Calculated properties

[the study of a defect (r2SCAN, against HSE06's band edges)] Ac2AlTiO5N (I4mm), interstitial Au: mid-gap defect formation energy in the most favourable chemical-potential limit = 8.12 eV, formation energy of interstitial Au at mid-gap, referenced to elemental Au = 8.00 eV
[r²SCAN] Ni6IrAl6Si2 (R3m), He interstitial (He_i): binding energy for single-He insertion = -1.60 eV, volume change on inserting one He atom = 3.7 Å3, change in total magnetic moment of the cell on adding one He atom = 0.00 μ_B
[r²SCAN] BiMg2VO6 (Cmcm), (201) surface: surface energy per unit area = 0.92 J/m2
[the study of a defect in DD-RSH-CAM (with r2SCAN's lattice and size correction)] Ba2Ca2SnTe5 (C2), interstitial H: depth of the defect donor level below the conduction band edge (DD-RSH-CAM functional) = 1.36 eV, DD-RSH-CAM acceptor ionisation energy of the defect, measured from the valence band edge = 1.02 eV, DD-RSH-CAM depth of the defect's deepest level from the nearer band edge = 1.02 eV, E_f(H_i⁺) at the VBM (DD-RSH-CAM, relative to H2 gas) = 0.71 eV
[r²SCAN] TaWCoBi (Cmcm): ρ_calc = 13.69 g/cm³, E_coh = 5.73 eV/atom, D(EF) = 0.318 per eV per atom
[r2SCAN+rVV10] Ba3CoO5(101) surface (P4/ncc): surface energy per unit area = 0.91 J/m2
[r2SCAN+rVV10] ordered Hg0.5Cd0.5Al2Te4 (C2): cell volume per atom = 32.0 Å^3/atom
[r2SCAN+U] CrNbMo2O10 (P2_1/m): largest local moment = 2.36 μ_B, volume magnetization μ0M = 0.00 T, lowest energy among non-FM spin configurations, referenced to FM = -2 meV per magnetic atom
[r2SCAN+rVV10] Sr8Sn8HF31 (P1): E_form = -3.29 eV/atom
[r²SCAN] Li3MgSiN3 (Pbca): shear modulus μ = 71 GPa, Young's modulus of elasticity = 167 GPa
[r2SCAN+U, under hydrostatic pressure] WO2 (P21): bulk modulus under hydrostatic pressure = 242 GPa
[r²SCAN] Zr13Pd11Cu2Pb13 (P1), neutral missing Zr atom (V_Zr), under zirconium-rich conditions: energy of formation = 0.31 eV